Simulation summary

r²SCAN predicts that AgCuY₂Sr₂SeSTe₄ (space group No. 38) (periodic 1/1 multilayer) has a hole eff. mass (directional harmonic avg.) of 0.382 m_e.
mBEEF predicts that ordered Rb₀.₅K₀.₅O (space group No. 39) (periodic 1/1 multilayer) (remark: doubtful) has a hole eff. mass (directional harmonic avg.) of 8.345 m_e.
r²SCAN gives K₆OSeS (space group No. 164) (periodic 2/2 multilayer) (remark: doubtful) a hole eff. mass (directional harmonic avg.) of 2.252 m_e.
GLLB-SC gives ZrSnS4 (space group I-4) (remark: doubtful) a hole eff. mass (directional harmonic avg.) of 1.202 m_e.